PbInAlF₆ (P312) | PBEsol | minimum optical phonon frequency ω_min at the Γ point (imaginary modes negative): -68.41 1/cm
Pb₄SSe₂Te (F222), -1.5% biaxial strain in the (110) plane | GFN1-xTB (tight binding) | volume per atom: 26.0 Å³/atom
Cu₂CdSiSe₂Te₂ (C2), -3% uniaxial strain along [001] | PBEsol | volume per atom: 24.4 Å³/atom
La₃AuN₃ (P4/mmm), +1.5% uniaxial strain along [100] | HSE06 | N(E) within ~0.2 eV of E_F: 0.223 states/eV per atom | strain energy E_s: 2.027 meV atom⁻¹ | applied uniaxial stress (σ > 0 for tension): 2.418 GPa
BaCo₃Cu₂ (P6/mmm) | MACE-MPA-0 (machine-learned potential) | heat of formation: 0.31 eV atom⁻¹
Al6MoO12 (R-3) | B1WC | computed band gap: 3.88 eV
CS₂ (P4₂/mnm) | optB88-vdW (remark: doubtful) | reciprocal of the direction-averaged inverse hole effective mass: 1.058 m_e
Nb₂O₅ (P1̄) | G0W0+BSE | binding energy E_bind of the lowest momentum-direct exciton: 0.667 eV | lowest dipole-allowed exciton energy: 4.292 eV | BSE refractive index at 589 nm: 2.263; vs expt.: Nb2O5 (B, C2/c): refractive index 2.64 (at 632.8 nm)
Sr₆CTeCl₆ (P4/mmm), on the lattice of Ca6CTeCl6 | PBEsol | N(E) within ~0.4 eV of E_F: 0.275 states/eV per atom
Lu3CP (Cmcm), on the lattice of Sc3CP | HSE12 | computed band gap: 0.00 eV
Al₃P₂As (C2/c) | PET-MAD-S 1.6 (machine-learned potential) | transverse sound velocity v_t of the polycrystalline aggregate: 4.114 km s⁻¹ | Debye temperature (elastic): 529.6 K
Cd₇HgS₇Se (R3m), +1% uniaxial strain along [0001] | PET-OMAD-S (machine-learned potential) | volume per atom: 25.3 Å³/atom
GeGaBiSe (P3m1) | BEEF-vdW | volume per atom: 30.4 Å³/atom
TiCoNi₂Ge₂ (P4mm) | PBEsol | volume per atom: 12.9 Å³/atom
TiMnO4 (P21/c), +2% biaxial strain in the (001) plane | PBEsol+DMFT | highest long-lived on-site d-electron moment in the paramagnetic (PM) phase: 2.945 μ_B | largest equal-time local magnetic moment of any d shell: 3.150 μ_B
HfZr₂SiO₈ (Immm) | r2SCAN | heat of formation: -3.45 eV atom⁻¹
Mg2AuAlTe4 (I-42m) | DD-r2SCANH | computed direct band gap: 2.270 eV
VSCl (C2/m), -0.8% uniaxial strain along [010] | r2SCAN-L (remark: doubtful: the average over energy may be far from the value at the Fermi level itself, and can even change the other way) | N(E) within ~0.2 eV of E_F: 0.650 states/eV per atom
TiNbSi₄ (F222), -2.4% uniaxial strain along [010] | PBEsol | volume per atom: 13.8 Å³/atom
Sc₅CN₄ (I4/m) | PBEsol | volume per atom: 11.4 Å³/atom
Zr₂ReTe₆ (C2/m) | mBEEF | computed band gap: 0.00 eV
LaSeO (Cmce) | TASK | average electron effective mass: 0.51 m_e
CoCu (C2) | PBEsol | net spin moment: 0.81 μ_B/atom
CoP₂O₆ (P3̄1m) | RPA@r2SCAN (remark: not the ground state) | heat of formation: -1.94 eV atom⁻¹